Computed values

## Hf0.5Zr0.5O2:Er (Pca2₁, 6.25% cation-site substitution, 1.56% of O sites vacant for charge balance), epitaxial constraint: polar phase (001), biaxial strain 0%, orientation of lowest energy for this phase, 1 SQS, Hf15Zr15Er2O63
r²SCAN results
remark: not checked against measurements
ΔE relative to the polar Pca2_1 film: 0.0 meV per formula unit

## HfZrO4 (Pc, no. 7), La on the Zr site complexed with La on the Zr site (La_{Zr}–La_{Zr}), polar orthorhombic phase, Hf and Zr in alternate (001) planes, charge -1, spin 1/2, about C1 symmetry, nucleus: Zr with 7 O at 2.02 to 2.28 Å, 2.12 Å from the atom with the most spin
DD-PBE0 on HSE06 geometries results
remark: this charge is never the stable one; the isotropic part is numerically unsure by about 3 MHz; the isotropic part lacks core polarization
⁹¹Zr isotropic hyperfine coupling constant: 14.8 MHz

## bare (0001)-oriented cobalt surface, ordered monolayer of the sulfonic acid C10H5F17O3S (R-SO3H → RSO3* + ½ H2, R = 1H,1H,2H,2H-perfluorodecyl), molecular coverage 3.17 nm⁻², 1 per periodic cell
rev-vdW-DF2 results
remark: not checked against measurements; uncertain by about 0.2 μB
spin moment of the ferromagnetic slab after coating minus that before: 0.0 μB per molecule

## hexagonal TaN (P-62m, no. 189), cleavage on the (10-10) plane, ε structure, separation between atomic layers 1.50 Å apart, terminations Ta+N and Ta
r²SCAN results
remark: r2SCAN probably overstates the clean faces' magnetism
maximum atomic moment m_max at a rigid cleavage opening of 1.9 Å: 0.40 μ_B
maximum atomic moment m_max at a rigid cleavage opening of 2.6 Å: 0.41 μ_B
maximum atomic moment m_max at a rigid cleavage opening of 3.6 Å: 0.43 μ_B
maximum atomic moment m_max in the large-separation limit of rigid cleavage: 0.43 μ_B

## hexagonal MoC (P-6m2, no. 187), vacancy-assisted Cr migration, occupying the Mo lattice site, associated with a missing Mo atom
PBEsol on r²SCAN geometries results
remark: not checked against measurements
solute–vacancy binding enthalpy at 0 K (positive when the pair is bound): 0.06 eV

## hydroxylated Al2O3(0001) of the α phase, with 15.3 bridging OH groups per nm², reaction O-H* + Ge(OEt)4 → O-Ge(OEt)3* + EtOH (first ligand exchange), 1.37 nm² surface cell
RPBE//r²SCAN+rVV10 results
remark: not checked against measurements
reactant adsorption energy (negative if bound): 1.01 eV
overall reaction energy ΔE (isolated reactants → isolated products): 0.41 eV
energy of the separated products relative to the separated reactants for the best site identified: 0.27 eV
reaction energy from isolated reactants to adsorbed products (before desorption): 0.43 eV
volatile by-product desorption energy: -0.02 eV

## homogeneous gas reaction in which W(CO)5 oxidatively adds GeH4 to afford WH(GeH3)(CO)5
PBE0-D3(BJ) on a saddle from the learned potential OrbMol-v2 results
remark: not checked against measurements; DFT didn't confirm this saddle
electronic energy of the transition state for step 2 of 2 on the singlet pathway relative to the separated reactants: 164.0 kJ mol⁻¹

## GaN, Be on the Ga site complexed with an interstitial Be atom (Be_{Ga}–Be_{i}), charge +1, Cs symmetry, local vibrational mode: the 7th highest of 10, in a phonon gap
r²SCAN results
remark: its lab check passed, but had no case like this
harmonic vibrational frequency: 466 cm^-1

## amorphous In-Ga mixed oxide with a molar In-to-Ga ratio of 1:5, Ga atom (bonded to 4 O at 1.83 to 1.92 Å), no defects, quench #6
r²SCAN with semicore states results
remark: such values missed their lab check; a learned potential made the glass
NQCC C_Q for Ga-71: 21.4 MHz

## Pca2_1 HfO2 (010) slab in vacuum (2 cation layers), polar along c, each face carrying 2 × 2 F in place of 2 O per 26 Å²
r²SCAN+rVV10 results
remark: not checked against measurements; it may have no barrier to the lower form; only metastable
separation of cation layers 1 and 2 (layer 1 outermost, mean of the two faces): 2.340 Å

## surface reaction CH3CH2OH_ads → CH2CH2OH_ads + H_ads on Ir(111) with 7.8 × 10¹⁴ cm⁻² of preadsorbed Cl, 1.03 nm² surface supercell
RPBE//rev-vdW-DF2 results
remark: the layer rearranges into a higher form than its reference, and a lower one may exist; the barrier may be too high, as the path starts above the reactants' lowest state; the search may have missed a lower arrangement of the layer
activation energy of the reverse reaction from the separately adsorbed products: 0.42 eV

## ScAl (Pm-3m), Bi migration by the vacancy mechanism, starting from Bi on Sc's site and a vacancy of Sc, whose lowest pair has Bi moved to Al's site, rich limits set by the pure elements or spontaneous vacancies, ignoring other compounds
r²SCAN results
remark: this method missed its lab check; the whole cell distorts, so it may depend on the cell's size; may not be converged with the cell's size; an upper bound; diffusion in real samples may be far faster
Sc-rich activation energy for diffusion via equilibrium vacancies: 2.10 eV
Al-rich activation energy for diffusion via equilibrium vacancies: 1.11 eV

## β-Ga2O3 (C2/m, no. 12), Be on the Ga site complexed with Zn on the Ga site (Be_{Ga}–Zn_{Ga}), lowest-energy configuration for each charge state
r²SCAN results
remark: the supercell may bias an open shell's anisotropy; not checked against measurements
slope of defect formation energy vs. (001) biaxial tensile strain, charge state -1, Fermi level at VBM: 61 meV/%
∂E_form/∂ε for [100] uniaxial loading with free lateral relaxation, tensile strain positive, charge -1, Fermi energy at the VBM: -1 meV/%

## reaction Si3H8* → SiH3SiH2SiH2* + H* on Si-terminated MnP-type RhSi(011) (axes b < a < c) precovered with 4.4 PF3 per nm², 1.58 nm² surface supercell
RPBE//rev-vdW-DF2 results
remark: it may split as it lands; the saddle has no imaginary mode on a rigid slab; the reactant is unbound in this method, so this means little
forward barrier Ea,fwd, referenced to the adsorbed reactant: 0.78 eV

## cubic Y2O3 (Ia-3, no. 206), Si on the Y site (Si_{Y}), Y site type: 6 × O at mean 2.28 Å, spin polarization 0 μB at q = -1 and 1 μB at q = -2, metastable minimum used for q = -1
HSE results
remark: it has rearranged away from the named sites
offset ΔQ of the potential energy curve minima for charge states -1 and -2: 2.47 amu^½ Å
largest shift in atomic position between the relaxed -1 and -2 charge states: 0.15 Å

## In2O3 in the amorphous state, O atom (bonded to 3 In; 3.75 Å from the defect) at an O vacancy holding one H (charge +1; as H on metal; the missing O was bonded to 4 In; nearest metals In at 2.0 Å, In at 2.3 Å, In at 2.4 Å, In at 2.8 Å and In at 4.0 Å)
HSE06 on r²SCAN geometries results
remark: such values missed their lab check; a learned potential made the glass
C_Q (e²qQ/h) of ¹⁷O: 5.82 MHz